- thermal ALD of W on W(110) using W(CH3)6 and H2O2, doses: 10 Pa for 2 s then 100 Pa for 10 s, with 5 s purges: a mean-field microkinetic model on r²SCAN+rVV10//rev-vdW-DF2 (worse than guessing on published processes) (remark: this model missed its lab check; the model has no sink for the precursor's carbon, so any that stays limits growth; saturation is unsure, as dense layers rebuild the surface; self-limited growth) net growth per cycle (GPC) of W at 300 °C 2.2 atoms/nm², net growth per cycle (GPC) of W at 400 °C 2.2 atoms/nm²